Q: What does r2SCAN give for MgIn₂N₂ (space group R-3m)?
A: The average on-site force constant of Mg is 95 N/m, the average on-site force constant of In is 193 N/m and the average on-site force constant of N is 170 N/m.

Task: estimate the r2SCAN+rVV10 result for Sn₃Se₂S₂ (space group C2/m).
Answer: average on-site force constant of Sn 92 N/m, average on-site force constant of Se 74 N/m and average on-site force constant of S 98 N/m

Q: What does r2SCAN give for Sr₄RhTaO₈ (space group Cmmm)?
A: The average on-site force constant of Sr is 108 N/m, the average on-site force constant of Rh is 540 N/m, the average on-site force constant of Ta is 558 N/m and the average on-site force constant of O is 193 N/m.

Q: What does r2SCAN give for RbSnIO6 (space group P6322)?
A: The average on-site force constant of Rb is 36 N/m, the average on-site force constant of Sn is 432 N/m, the average on-site force constant of I is 863 N/m and the average on-site force constant of O is 236 N/m.

Task: estimate the r2SCAN+rVV10 result for Ag₂SnTe₃ (space group Cmc2₁).
Answer: average on-site force constant of Ag 51 N/m, average on-site force constant of Sn 139 N/m and average on-site force constant of Te 102 N/m

Task: estimate the r2SCAN+U result for LaMn₃Ga₄O₁₂ (space group Im-3).
Answer: average on-site force constant of La 207 N/m, average on-site force constant of Mn 307 N/m, average on-site force constant of Ga 266 N/m and average on-site force constant of O 218 N/m

Task: estimate the r2SCAN result for ZrPN₃ (space group C2/c).
Answer: average on-site force constant of Zr 301 N/m, average on-site force constant of P 691 N/m and average on-site force constant of N 360 N/m

Task: estimate the r2SCAN result for BaMg₅As₄ (space group P-3m1).
Answer: average on-site force constant of Ba 70 N/m, average on-site force constant of Mg 75 N/m and average on-site force constant of As 105 N/m